Calculations on TaSiC<sub>2</sub> in R3m with RPBE (remark: doubtful: it includes the strain energy of another functional's geometry) yield an energy of formation of 0.05 eV per atom.
Calculations on MnFe<sub>3</sub> in R-3m with GGA-PBEsol (remark: doubtful) yield an energy of formation of 0.05 eV per atom.
With SevenNet-l3i5 (machine-learned potential), we obtain for Hf<sub>2</sub>N<sub>2</sub>S in P6<sub>3</sub>/mmc an energy of formation of -1.82 eV per atom.
Calculations on CoNiB2 in Amm2 with MACE-MPA-0 (machine-learned potential) yield an energy of formation of -0.29 eV per atom.
Calculations on Ti<sub>2</sub>N<sub>2</sub>O in Cmc2<sub>1</sub> with r²SCAN (remark: doubtful: it includes the strain energy of another functional's geometry) yield an energy of formation of -2.04 eV per atom.
Calculations on CdP<sub>2</sub>SnS<sub>6</sub> in R-3 with rev-vdW-DF2 yield an energy of formation of -0.46 eV per atom.
With GGA-PBE, we obtain for Ga<sub>2</sub>Al<sub>2</sub>SiO<sub>8</sub> in Cm an energy of formation of -2.45 eV per atom.
Calculations on Si<sub>4</sub>GeC<sub>3</sub> in P3m1 with GGA-PBE (remark: doubtful: it includes the strain energy of another functional's geometry) yield an energy of formation of 0.09 eV per atom.
Calculations on WMoVS<sub>6</sub> in Cm with rev-vdW-DF2 yield an energy of formation of -1.01 eV per atom.
With PET-OMat-S (machine-learned potential), we obtain for CoPt<sub>2</sub>Si<sub>6</sub> in Immm an energy of formation of -0.45 eV per atom.
Calculations on TiVCo<sub>2</sub>Si<sub>2</sub> in Pmn2<sub>1</sub> with GGA-PBEsol (remark: doubtful: it includes the strain energy of another functional's geometry) yield an energy of formation of -0.76 eV per atom.
With PET-MAD-S 1.6 (machine-learned potential), we obtain for HfCd in P4/nmm an energy of formation of -0.10 eV per atom.
With MACE-MPA-0+D3(BJ) (machine-learned potential), we obtain for Te2S in C2 (remark: doubtful: this method may have relaxed the cell to another structure than the given one) an energy of formation of 0.02 eV per atom.
With PET-OMat-S+D3(BJ) (machine-learned potential), we obtain for Zr3SiGe2N8 in C2 an energy of formation of -0.94 eV per atom.
Calculations on Sn<sub>2</sub>Pb<sub>3</sub>Si<sub>3</sub> in Pm with GGA-PBE yield an energy of formation of 0.31 eV per atom.
Calculations on wurtzite copper(I) chloride with GGA-PBE (remark: doubtful: it includes the strain energy of another functional's geometry) yield an energy of formation of -0.39 eV per atom. In the lab, CuCl (F-43m) shows a formation enthalpy of -32.5 kcal/mol (298 K).
With DFT-LDA, we obtain for beta-LiAg in Pm-3m (remark: doubtful: it includes the strain energy of another functional's geometry) an energy of formation of -0.19 eV per atom.
Calculations on BiTiO3 in R-3c with GGA-PBE yield an energy of formation of -2.08 eV per atom.
With DFT-LDA, we obtain for Si5CGe4 in R3m (remark: doubtful: it includes the strain energy of another functional's geometry) an energy of formation of 0.25 eV per atom.
With PET-MAD-S 1.6 (machine-learned potential), we obtain for KHg<sub>2</sub> in Imma an energy of formation of -0.29 eV per atom. When it is measured, the formation enthalpy is -18.5 kcal/mol (orthorhombic, 298 K).
With SevenNet-0 (machine-learned potential), we obtain for Cs<sub>6</sub>OCl<sub>4</sub> in R-3c an energy of formation of -1.76 eV per atom.
Calculations on GaAl<sub>5</sub>AsP<sub>5</sub> in Pmm2 with GGA-PBE yield an energy of formation of -0.57 eV per atom.
With SCAN, we obtain for MgCdSSe in P3m1 (remark: doubtful: it includes the strain energy of another functional's geometry) an energy of formation of -1.14 eV per atom.
With GGA-PBEsol, we obtain for Sc<sub>3</sub>GaIn<sub>2</sub>N<sub>6</sub> in Pm an energy of formation of -0.98 eV per atom.
Calculations on normal spinel magnesium orthostannate with GGA-PBE yield an energy of formation of -2.30 eV per atom.
Calculations on Co<sub>2</sub>NiSi<sub>6</sub> in Immm with PET-OMat-S (machine-learned potential) yield an energy of formation of -0.44 eV per atom.
With r2SCAN+D3(BJ), we obtain for Ga<sub>2</sub>TeSe in P-3m1 (remark: doubtful: it includes the strain energy of another functional's geometry) an energy of formation of -0.52 eV per atom.
With GGA-PBE, we obtain for CsMgCl3 in R-3m (remark: doubtful: it includes the strain energy of another functional's geometry) an energy of formation of -2.00 eV per atom.
With PET-OMat-S+D3(BJ) (machine-learned potential), we obtain for Mg<sub>2</sub>SnBr<sub>6</sub> in C2/m an energy of formation of -1.52 eV per atom.
With PET-OMAD-S+D3(BJ) (machine-learned potential), we obtain for a two-dimensional crystal of BiSbSe<sub>2</sub>Te in C2/m (1L) an energy of formation of -0.11 eV per atom.
Calculations on LaMnSi in P4/nmm with MACE-MPA-0 (machine-learned potential) yield an energy of formation of -0.54 eV per atom.
With GGA-PBE, we obtain for Zn<sub>2</sub>GeSiN<sub>4</sub> in Pc (remark: doubtful) an energy of formation of -0.43 eV per atom.